Compound & Space group & System & experiment & Functional & Remark & Result \\
\hline
monoclinic Ca$_{2}$GaAl$_{2}$ & No. 12 & (010) surface, 8.9-Å-thick slab & - & BEEF-vdW & - & WF 3.67 eV \\
geikielite (magnesium titanate) & - & Na-for-Mg substitution, 1-in-8 replacement & undoped MgTiO3 (R-3): band gap 3.7 eV (298 K) & PBEsol & - & computed largest spacing between adjacent energy levels near the Fermi level 3.526 eV; computed HOMO-LUMO energy gap ΔE$_{HL}$ 0.000 eV \\
tetragonal Ba$_{2}$CuGa$_{3}$Al$_{4}$ & No. 115 & neutral Ga vacancy (4-fold site), supercell of 30 atoms & - & PBEsol & - & near-Fermi-level density of states (DOS, window half-width ≈ 0.4 eV) 0.418 states/eV per atom \\
rhombohedral SiBiTe$_{3}$ & No. 148 & - & - & HSE06+D3 & - & atomic volume 33.7 Å³/atom \\
rhombohedral Co$_{5}$Pt$_{2}$Ni & No. 160 & - & - & PET-OMat-S (machine-learned potential) & - & K$_{0}$ 210 GPa \\
tetragonal La$_{2}$Ta$_{2}$O$_{5}$Se$_{2}$ & No. 139 & neutral Ta vacancy, supercell of 33 atoms & - & r²SCAN & - & near-Fermi-level density of states (DOS, window half-width ≈ 0.4 eV) 0.091 states/eV per atom \\
MgRh3In2 & P4/mmm & Tl substituting for In, 1 in 8 & - & r²SCAN & - & a-axis length 3.187 angstrom; cell length c 9.464 angstrom; doped-site bond distance d$_{avg}$, averaged over the 14 nearest neighbours 2.956 angstrom; relative change in volume per atom 0.572 % \\
orthorhombic Pt$_{3}$Ni$_{4}$ & No. 71 & (010) surface, 3.6-Å-thick slab & - & PBEsol & - & WF 5.34 eV \\
Mg4IrCu2 & - & (0001) film, about 14 Å thick (on the ordered crystal's own axes), with Cd for the outermost Mg & - & r²SCAN & - & near-Fermi-level density of states (DOS, window half-width ≈ 0.2 eV) 0.526 states/eV per atom \\
trigonal Pt$_{2}$Cu & No. 156 & Mn-for-Cu substitution (next to 3 Cu and 9 Pt), 1-in-12 replacement & - & PBEsol & - & near-Fermi-level density of states (DOS, window half-width ≈ 0.4 eV) 0.820 states/eV per atom; spin polarisation in the vicinity of the Fermi level 1.32 %; net spin magnetisation per cell 4.254 μB; maximum spin magnetic moment on a single atom 3.788 μB \\
tetragonal Ti$_{5}$Ru$_{3}$ & No. 123 & (110) surface, 6.5-Å-thick slab & - & PBEsol & - & γ$_{surf}$ 2.49 J/m^2 \\
tetragonal Sn$_{2}$TiO$_{4}$ & No. 135 & Ca-for-Sn substitution, 1-in-8 replacement & - & PBEsol & - & cell length c 5.952 angstrom; doped-site bond distance d$_{avg}$, averaged over the 3 nearest neighbours 2.220 angstrom; relative change in volume per atom -1.797 % \\
Mg4CdZnO6 & C2/m & - & - & HSE06 & - & computed largest spacing between adjacent energy levels near the Fermi level 4.161 eV; computed HOMO-LUMO energy gap ΔE$_{HL}$ 4.161 eV \\
Mg4AlNbO8 & F-43m & neutral Al vacancy, 56-atom cell & - & SCAN+rVV10 & - & computed largest spacing between adjacent energy levels near the Fermi level 2.559 eV; computed HOMO-LUMO energy gap ΔE$_{HL}$ 0.560 eV \\
rhombohedral SiC (silicon carbide) & No. 160 & sheet, thickness of 3 layers & - & LDA & - & hole effective mass (harmonic mean over directions) 1.407 mₑ \\
monoclinic Sr$_{2}$CuAsO & No. 11 & - & - & HSE06 & - & G$_{Hill}$ 38.44 GPa; polycrystalline Young's modulus (Hill) 95.28 GPa; Voigt-Reuss-Hill Poisson ratio ν$_{VRH}$ 0.239; polycrystalline P-wave velocity 4.674 km/s; v$_{t}$ (polycrystal) 2.736 km/s; Debye temperature from elastic wave velocities 325.7 K \\
monoclinic BaCuCoF$_{6}$ & No. 5 & (100) surface, 5.6-Å-thick slab & - & PBEsol & - & γ$_{surf}$ 0.30 J/m^2 \\
BaIrAs$_{2}$ & - & (001) film, thickness t ≈ 11 Å (ordered-cell indices), Co substitution at the outermost Ir sites & - & HISS & - & computed bandgap energy 0.00 eV \\
orthorhombic NbPtPd$_{4}$ & No. 65 & - & - & r²SCAN & - & a-axis length 3.941 angstrom; unit-cell edge length b 11.72 angstrom; cell length c 3.974 angstrom; density 12.92 g/cm³; average nearest-neighbour interatomic distance 2.739 angstrom; shortest interatomic distance d$_{min}$ 2.726 angstrom \\
η2-AlCu & No. 12 & In-for-Cu substitution (site 3 of 3), 1-in-15 replacement & - & PBEsol & - & near-Fermi-level density of states (DOS, window half-width ≈ 0.4 eV) 0.237 states/eV per atom \\
hexagonal La$_{6}$InSn$_{2}$ & No. 189 & - & - & HSE06 & - & near-Fermi-level density of states (DOS, window half-width ≈ 0.2 eV) 0.923 states/eV per atom \\
BaLaNiRuO6 & I-4 & (100) surface, 8.3 Å film & - & r²SCAN & - & CBM depth below vacuum 4.56 eV \\
Ba5Ga5Si & P-6m2 & Ge substituting for Si, 1 in 4 & - & PET-MAD-S 1.6 (machine-learned potential) & - & energy of substitution -0.66 eV \\
hexagonal YH$_{3}$O$_{3}$ & - & (0001) surface, 5.2-Å-thick slab & - & vdW-DF3-opt1 & - & CBM depth below vacuum 1.96 eV \\
NbRh2Cu & P4/mmm & neutral B interstitial, 32-atom cell & - & r2SCAN+SOC & - & near-Fermi-level density of states (DOS, window half-width ≈ 0.4 eV) 0.580 states/eV per atom \\
D019 Ti$_{3}$In & - & Bi-for-In substitution, 1-in-6 replacement & - & HSE06 & - & energy of substitution -0.03 eV \\
tetragonal Co$_{5}$Se$_{8}$ & No. 119 & - & - & PBEsol+DMFT & - & long-time d-shell moment in the paramagnet (maximum over sites) 0.546 μB; largest instantaneous d-shell magnetic moment 1.592 μB \\
Ca2ScAg3 & P4/mmm & Cd substituting for Ag (14-fold site), 1 in 12 & - & LDA & doubtful: it includes the strain energy of another functional's geometry & energy of substitution 0.02 eV \\
La6IrTe2 & P31m & Se substituting for Te, 1 in 6 & - & r2SCAN+SOC & doubtful: it includes the strain energy of another functional's geometry & energy of substitution -0.34 eV \\
tetragonal YVO$_{4}$ (yttrium orthovanadate) & No. 141 & - & a = 7.144 Å (tetragonal) & r²SCAN & - & a-axis length 7.129 angstrom; cell length c 6.284 angstrom \\
ThTa2O7 & P-1 & - & - & r²SCAN & - & a-axis length 3.887 angstrom; unit-cell edge length b 7.983 angstrom; cell length c 8.356 angstrom \\
Ge9Si5 & Cm & Al substituting for Ge (site 2 of 9), 1 in 27 & - & PBEsol & - & energy of substitution 0.42 eV \\